Calculated properties

Calculations on a C atom (in C2H8NSi; bonded to 3 H and N; one of 2 alike) of the adsorbed product of the step O-SiH(NMe2)2* → O-SiH2(NMe2)* + MeN=CH2 (earlier: SiH(NMe2)3 binds at O-H and loses NMe2 as HNMe2) on amorphous SiO2 with 4.1 OH per nm² (coverage 0.69 per nm²) with r2SCAN on r2SCAN+rVV10 geometries (remark: one small patch, and a learned potential made the glass; the surface is metastable, as it has a lower form; the product may have lower forms) yield a Bader charge of C (ground state) of 0.36 e, a Bader charge of C (with the core hole, counting its charge) of -0.79 e, an adsorbate's gain of Bader electrons with the core hole (which overstates the charge transfer) of 0.07 and a range of the initial-state C 1s shifts over the like atoms (highest less lowest) of 0.14 eV.